DFT results

* NiCuH2 (R-3m): r2SCAN meta-GGA highest vibration at Γ, without the longitudinal shift 982 cm⁻¹, lowest optical vibration 100 cm⁻¹, frequency of H in step with its own copies 741 cm⁻¹
* double perovskite La2MgO6Zr: DD-r2SCANH with spin-orbit coupling excess of the least direct gap over the band gap by DD-r2SCANH 0.00 eV
* CaSi2Tc2 (No. 139): anisotropic Eliashberg theory in r2SCAN superconducting temperature by anisotropic Eliashberg theory in r2SCAN 8.7 K
* La2C3 (C2/m): PET-OMat, harmonic (on a structure that the potential relaxed and DFT didn't) lowest optical phonon at Γ (negative if imaginary) by a learned potential 78 cm⁻¹, highest phonon at Γ without the LO shift by a learned potential 1576 cm⁻¹, lowest phonon among the waves that double the cell (negative if imaginary) by a learned potential 7 cm⁻¹, top of the phonon spectrum by a learned potential 1576 cm⁻¹
* Cl2Zn (No. 146): r2SCAN+rVV10 largest coupling of a longitudinal thickness vibration 2.2 %, largest longitudinal piezoelectric strain coefficient 7.1 pC/N, largest longitudinal piezoelectric stress coefficient 0.15 C/m², largest longitudinal piezoelectric voltage coefficient 173.9 mV m/N, hydrostatic piezoelectric coefficient 0.9 pC/N, largest piezoelectric shear coefficient 12.6 pC/N
* AuHgMg4 (No. 26): r2SCAN meta-GGA magnetic moment 0.0 μB/atom
* F2OSr2 (No. 156): HSE06 hybrid DFT computed band gap 5.4 eV
* Bi2In2Se3Te2 (No. 166): optB86b-vdW density 6.66 g/cm³, states at Fermi level 0.01 per eV per atom
* Br3I3OSr4 (No. 186): r2SCAN meta-GGA density 4.57 g/cm³, energy above competing phases 27 meV/atom, cohesive energy 3.97 eV/atom
* H3LiMg (No. 161): r2SCAN, for one domain at 0 K size of the longitudinal piezoelectric coefficient d along c 1.5 pC/N
* Hf3P (No. 82): r2SCAN meta-GGA spin polarisation of the current, negative for the minority spin 0.0 %, lowest plasma frequency of any direction 1.38 eV, highest plasma frequency of any direction 1.85 eV, resistivity times mean free path 42.8 10⁻¹⁶ Ω m², resistivity times mean free path, along the best axis 32.1 10⁻¹⁶ Ω m², resistivity times mean free path, along the worst axis 51.5 10⁻¹⁶ Ω m²
* LaPaN2Se (I4mm): HSE06 hybrid DFT computed band gap 2.4 eV
* CoGe2La (No. 63): r2SCAN meta-GGA density 7.29 g/cm³, energy above competing phases 23 meV/atom, cohesive energy 4.73 eV/atom, states at Fermi level 0.43 per eV per atom
* InNe (No. 164): r2SCAN+rVV10 density 4.55 g/cm³, energy above competing phases 83 meV/atom, cohesive energy 1.28 eV/atom, states at Fermi level 0.20 per eV per atom
* Ag3NaO2 (No. 72): HSE06 hybrid DFT computed least direct gap 1.78 eV
* Al2Te5 (C2/m): r2SCAN+rVV10 computed band gap 1.2 eV
* CaPd2Zn2 (I4/mmm): r2SCAN meta-GGA formation energy -0.6 eV/atom
* SrTl4 (No. 87): DFT (PBEsol) magnetic moment 0.0 μB/atom
* LiAlCl4 (P2/c): DFT-LDA depth of absorption at 30.4 nm by TDDFT 316.9 nm, depth of absorption at 58.4 nm by TDDFT 11.2 nm, reflectance at 30.4 nm by TDDFT 0.38 %, reflectance at 58.4 nm by TDDFT 10.9 %, depth of absorption at 30.4 nm over that at 58.4 nm 28.3
* BBeSc (No. 194): r2SCAN meta-GGA formation energy -0.4 eV/atom
* I2MgO6 (No. 4): r2SCAN meta-GGA magnetic moment 0.0 μB/atom
* AuCuI2 (No. 66): r2SCAN+rVV10 (remark: without LO-TO splitting) highest zone-center phonon 208 cm-1
* IrPd2Te6(0001) surface (No. 162): learned potential, on a structure that it relaxed and DFT didn't adsorption energy of H by a learned potential, on a structure that it relaxed and DFT didn't 0.49 eV
* Li2S (Pnma): r2SCAN+D4 formation energy -1.5 eV/atom [expt.: Li2S (Fm-3m): formation enthalpy = -441.4 kJ/mol (298.15 K)]